{"formula": "Si(OEt)4 adsorbed on bare cubic TaN(100), distorted", "case": "coverage 0.65 per nm², intact", "xc": "r2SCAN+rVV10", "remark": "the thin slab distorts; the surface is metastable, as it has a lower form", "energy cost of deforming the surface to its adsorbed geometry [eV]": 0.42, "deformation energy of the adsorbate [eV]": 3.77, "adsorbate-surface interaction energy E_int at the adsorbed geometry [eV]": -7.61, "nonlocal dispersion contribution to the adsorption energy [eV]": -1.04}
{"formula": "AlMe3 adsorbed on Si(111), with one Cl on each top Si atom", "case": "coverage 0.87 per nm², intact", "xc": "r2SCAN+rVV10", "remark": "at best metastable, as a reacted form is lower in r2SCAN+rVV10", "energy cost of deforming the surface to its adsorbed geometry [eV]": 0.00, "deformation energy of the adsorbate [eV]": 0.01, "adsorbate-surface interaction energy E_int at the adsorbed geometry [eV]": -0.39, "nonlocal dispersion contribution to the adsorption energy [eV]": -0.24}
{"formula": "Si(nPr)Cl3 adsorbed on Mo(110), with half a layer of O in threefold hollows (2×1)", "case": "coverage 0.89 per nm², intact", "xc": "r2SCAN+rVV10", "remark": "at best metastable, as a reacted form is lower in r2SCAN+rVV10", "energy cost of deforming the surface to its adsorbed geometry [eV]": 0.02, "deformation energy of the adsorbate [eV]": 0.04, "adsorbate-surface interaction energy E_int at the adsorbed geometry [eV]": -0.88, "nonlocal dispersion contribution to the adsorption energy [eV]": -0.60}
{"formula": "Ta(NMe2)5 adsorbed on TiN(111), with a full layer of O in the places of the next N, and H on one O in three", "case": "coverage 0.62 per nm², intact", "xc": "r2SCAN+rVV10", "remark": "an idealized termination; at best metastable, as a reacted form is lower in r2SCAN+rVV10", "energy cost of deforming the surface to its adsorbed geometry [eV]": 0.07, "deformation energy of the adsorbate [eV]": 0.37, "adsorbate-surface interaction energy E_int at the adsorbed geometry [eV]": -1.43, "nonlocal dispersion contribution to the adsorption energy [eV]": -0.82}
{"formula": "GaMe3 adsorbed on hydroxylated α-Al2O3(0001), with 15.3 bridging OH per nm²", "case": "coverage 0.73 per nm², intact", "xc": "r2SCAN+rVV10", "energy cost of deforming the surface to its adsorbed geometry [eV]": 0.22, "deformation energy of the adsorbate [eV]": 0.51, "adsorbate-surface interaction energy E_int at the adsorbed geometry [eV]": -1.93, "nonlocal dispersion contribution to the adsorption energy [eV]": -0.40}
{"formula": "HfCp2Cl2 adsorbed on α-cristobalite SiO2(101) with 2.4 OSiMe3 and 2.4 OH per nm²", "case": "coverage 0.61 per nm², intact", "xc": "r2SCAN+rVV10", "remark": "distant slab atoms move, so it may depend on the cell's size; one of several forms of this termination", "energy cost of deforming the surface to its adsorbed geometry [eV]": 0.35, "deformation energy of the adsorbate [eV]": 0.04, "adsorbate-surface interaction energy E_int at the adsorbed geometry [eV]": -0.98, "nonlocal dispersion contribution to the adsorption energy [eV]": -0.68}
{"formula": "acetylacetone (enol) adsorbed on fluorinated monoclinic HfO2(001), with 7.6 bridging F per nm²", "case": "coverage 0.95 per nm², intact", "xc": "r2SCAN+rVV10", "remark": "one of several forms of this termination; the surface is metastable, as it has a lower form", "energy cost of deforming the surface to its adsorbed geometry [eV]": 0.33, "deformation energy of the adsorbate [eV]": 0.11, "adsorbate-surface interaction energy E_int at the adsorbed geometry [eV]": -2.02, "nonlocal dispersion contribution to the adsorption energy [eV]": -0.47}
{"formula": "HBr adsorbed on Co(0001), with a full layer of H in fcc hollows", "case": "coverage 1.19 per nm², intact", "xc": "r2SCAN+rVV10", "energy cost of deforming the surface to its adsorbed geometry [eV]": 0.00, "deformation energy of the adsorbate [eV]": 0.00, "adsorbate-surface interaction energy E_int at the adsorbed geometry [eV]": -0.19, "nonlocal dispersion contribution to the adsorption energy [eV]": -0.12, "ΔZPVE upon adsorption [eV]": 0.01, "largest harmonic wavenumber of the adsorbed species [cm^-1]": 2537}
{"formula": "AuMe3(PMe3) adsorbed on bare Cu(111)", "case": "coverage 0.67 per nm², intact", "xc": "r2SCAN+rVV10", "energy cost of deforming the surface to its adsorbed geometry [eV]": 0.02, "deformation energy of the adsorbate [eV]": 0.20, "adsorbate-surface interaction energy E_int at the adsorbed geometry [eV]": -1.50, "nonlocal dispersion contribution to the adsorption energy [eV]": -0.80}
{"formula": "AlMe2Cl adsorbed on hydroxylated wurtzite ZnO(0001), with 5.6 bridging OH per nm²", "case": "coverage 0.92 per nm², intact", "xc": "r2SCAN+rVV10", "remark": "the slab has an unscreened polarization field; at best metastable, as a reacted form is lower in r2SCAN+rVV10; a bond of the surface opens", "energy cost of deforming the surface to its adsorbed geometry [eV]": 1.08, "deformation energy of the adsorbate [eV]": 0.97, "adsorbate-surface interaction energy E_int at the adsorbed geometry [eV]": -5.24, "nonlocal dispersion contribution to the adsorption energy [eV]": -0.37}
{"formula": "trimethyl(pyrrolidino)silane adsorbed on hydroxylated monoclinic ZrO2(-111), with 4.5 bridging OH per nm²", "case": "coverage 0.75 per nm², intact", "xc": "r2SCAN+rVV10", "energy cost of deforming the surface to its adsorbed geometry [eV]": 0.19, "deformation energy of the adsorbate [eV]": 0.10, "adsorbate-surface interaction energy E_int at the adsorbed geometry [eV]": -1.32, "nonlocal dispersion contribution to the adsorption energy [eV]": -0.56}
{"formula": "HI on (2×1) Si0.5Ge0.5(100) with the dimer dangling bonds saturated by hydrogen, one H per dimer atom", "case": "coverage 0.82 per nm², intact", "xc": "r2SCAN+rVV10", "remark": "one random arrangement of the alloy", "energy cost of deforming the surface to its adsorbed geometry [eV]": 0.01, "deformation energy of the adsorbate [eV]": 0.00, "adsorbate-surface interaction energy E_int at the adsorbed geometry [eV]": -0.20, "nonlocal dispersion contribution to the adsorption energy [eV]": -0.15, "ΔZPVE upon adsorption [eV]": 0.02, "largest harmonic wavenumber of the adsorbed species [cm^-1]": 2151}
{"formula": "CH4 on (1×1)-H/Ru(0001), H at fcc sites", "case": "coverage 0.99 per nm², intact", "xc": "r2SCAN+rVV10", "energy cost of deforming the surface to its adsorbed geometry [eV]": 0.00, "deformation energy of the adsorbate [eV]": 0.00, "adsorbate-surface interaction energy E_int at the adsorbed geometry [eV]": -0.15, "nonlocal dispersion contribution to the adsorption energy [eV]": -0.11, "ΔZPVE upon adsorption [eV]": 0.02, "largest harmonic wavenumber of the adsorbed species [cm^-1]": 3144}
{"formula": "EtCOOH adsorbed on a free monolayer of MoS2", "case": "coverage 0.72 per nm², intact", "xc": "r2SCAN+rVV10", "energy cost of deforming the surface to its adsorbed geometry [eV]": 0.00, "deformation energy of the adsorbate [eV]": 0.00, "adsorbate-surface interaction energy E_int at the adsorbed geometry [eV]": -0.38, "nonlocal dispersion contribution to the adsorption energy [eV]": -0.27}
{"formula": "Ti(NMe2)4 adsorbed on bare MgO(100)", "case": "coverage 0.71 per nm², intact", "xc": "r2SCAN+rVV10", "energy cost of deforming the surface to its adsorbed geometry [eV]": 0.68, "deformation energy of the adsorbate [eV]": 1.67, "adsorbate-surface interaction energy E_int at the adsorbed geometry [eV]": -3.57, "nonlocal dispersion contribution to the adsorption energy [eV]": -0.86}
{"formula": "AlMeCl2 adsorbed on bare Ge(100), with buckled dimers (p(2×2))", "case": "coverage 0.78 per nm², intact", "xc": "r2SCAN+rVV10", "energy cost of deforming the surface to its adsorbed geometry [eV]": 0.45, "deformation energy of the adsorbate [eV]": 1.11, "adsorbate-surface interaction energy E_int at the adsorbed geometry [eV]": -3.25, "nonlocal dispersion contribution to the adsorption energy [eV]": -0.31}
{"formula": "atomic Cl adsorbed on InP(100)-(2×2), ending in P dimers with one H each", "case": "coverage 0.72 per nm²", "xc": "r2SCAN+rVV10", "remark": "a self-trapped state could be lower; the gap nearly closes, so it's sensitive to the cell and method", "energy cost of deforming the surface to its adsorbed geometry [eV]": 0.50, "adsorbate-surface interaction energy E_int at the adsorbed geometry [eV]": -2.91, "nonlocal dispersion contribution to the adsorption energy [eV]": -0.14, "ΔZPVE upon adsorption [eV]": 0.02, "largest harmonic wavenumber of the adsorbed species [cm^-1]": 188}
{"formula": "NH on clean CoSi2(111) with a Si-Co-Si trilayer termination", "case": "coverage 0.91 per nm², intact", "xc": "r2SCAN+rVV10", "remark": "a bond of the surface opens", "energy cost of deforming the surface to its adsorbed geometry [eV]": 0.91, "deformation energy of the adsorbate [eV]": 0.01, "adsorbate-surface interaction energy E_int at the adsorbed geometry [eV]": -5.76, "nonlocal dispersion contribution to the adsorption energy [eV]": -0.18, "ΔZPVE upon adsorption [eV]": 0.20, "largest harmonic wavenumber of the adsorbed species [cm^-1]": 3410}
{"formula": "N2O on clean Pt(111)", "case": "coverage 0.94 per nm², intact", "xc": "r2SCAN+rVV10", "remark": "at best metastable, as a reacted form is lower in r2SCAN+rVV10", "energy cost of deforming the surface to its adsorbed geometry [eV]": 0.00, "deformation energy of the adsorbate [eV]": 0.00, "adsorbate-surface interaction energy E_int at the adsorbed geometry [eV]": -0.29, "nonlocal dispersion contribution to the adsorption energy [eV]": -0.19, "ΔZPVE upon adsorption [eV]": 0.01, "largest harmonic wavenumber of the adsorbed species [cm^-1]": 2310}
{"formula": "SiH4 adsorbed on GaN(0001), with three Cl for every four top Ga atoms", "case": "coverage 0.95 per nm², intact", "xc": "r2SCAN+rVV10", "remark": "the slab has an unscreened polarization field", "energy cost of deforming the surface to its adsorbed geometry [eV]": 0.00, "deformation energy of the adsorbate [eV]": 0.00, "adsorbate-surface interaction energy E_int at the adsorbed geometry [eV]": -0.15, "nonlocal dispersion contribution to the adsorption energy [eV]": -0.12, "ΔZPVE upon adsorption [eV]": 0.03, "largest harmonic wavenumber of the adsorbed species [cm^-1]": 2240}
{"formula": "SiH4 adsorbed on bare bixbyite Y2O3(111)", "case": "coverage 0.52 per nm², intact", "xc": "r2SCAN+rVV10", "energy cost of deforming the surface to its adsorbed geometry [eV]": 0.31, "deformation energy of the adsorbate [eV]": 1.04, "adsorbate-surface interaction energy E_int at the adsorbed geometry [eV]": -2.17, "nonlocal dispersion contribution to the adsorption energy [eV]": -0.18, "ΔZPVE upon adsorption [eV]": 0.06, "largest harmonic wavenumber of the adsorbed species [cm^-1]": 2158}
{"formula": "H2O2 on an initially clean (10-10) surface of AlN", "case": "coverage 1.08 per nm², intact", "xc": "r2SCAN+rVV10", "remark": "at best metastable, as a reacted form is lower in r2SCAN+rVV10", "energy cost of deforming the surface to its adsorbed geometry [eV]": 0.16, "deformation energy of the adsorbate [eV]": 0.34, "adsorbate-surface interaction energy E_int at the adsorbed geometry [eV]": -2.38, "nonlocal dispersion contribution to the adsorption energy [eV]": -0.16, "ΔZPVE upon adsorption [eV]": 0.01, "largest harmonic wavenumber of the adsorbed species [cm^-1]": 3750}
{"formula": "HF adsorbate on the (110) face of fluorinated rutile SnO2, 4.7 terminal F/nm² and 4.7 bridging F/nm²", "case": "coverage 0.78 per nm², intact", "xc": "r2SCAN+rVV10", "energy cost of deforming the surface to its adsorbed geometry [eV]": 0.08, "deformation energy of the adsorbate [eV]": 0.01, "adsorbate-surface interaction energy E_int at the adsorbed geometry [eV]": -0.57, "nonlocal dispersion contribution to the adsorption energy [eV]": -0.10, "ΔZPVE upon adsorption [eV]": 0.08, "largest harmonic wavenumber of the adsorbed species [cm^-1]": 3736}
{"formula": "MoO2Cl2 adsorbed on diamond(100)-(2×1), with one H on each dimer atom", "case": "coverage 0.99 per nm², intact", "xc": "r2SCAN+rVV10", "energy cost of deforming the surface to its adsorbed geometry [eV]": 0.00, "deformation energy of the adsorbate [eV]": 0.00, "adsorbate-surface interaction energy E_int at the adsorbed geometry [eV]": -0.38, "nonlocal dispersion contribution to the adsorption energy [eV]": -0.30, "ΔZPVE upon adsorption [eV]": 0.01, "largest harmonic wavenumber of the adsorbed species [cm^-1]": 1030}